Simulation summary

Mo(CO) on Mo(110) with 11.6 preadsorbed C atoms per nm², 1.12 nm² cell by rev-vdW-DF2 (remark: the surface itself rearranges; the layer rearranges into a lower form than its reference; the layer has a lower arrangement that the search missed; the search may have missed a lower arrangement of the layer; may include a further rebuilding of the surface) → shortest bond from adsorbate Mo to surface Mo 2.60 Å, shortest bond from adsorbate C to surface Mo 2.24 Å, shortest bond from adsorbate O to surface Mo 2.29 Å, Mo-C bond length within the adsorbate 1.99 Å, C-O bond length within the adsorbate 1.22 Å